DFT results

With PBEsol, we obtain for tetragonal BeGa2SiN4 (space group No. 121) an orientationally averaged effective hole mass (harmonic average) of 0.546 m_0, a modulus of rigidity (Hill average) of 130.9 GPa, a Hill Young's modulus EH of 324.1 GPa, an elastic tensor component C11 of 311.5 GPa and an elastic tensor component C12 of 144.4 GPa.
Calculations on AlGa3Sn4O14 (space group P1) with r2SCAN yield an orientationally averaged effective hole mass (harmonic average) of 1.504 m_0.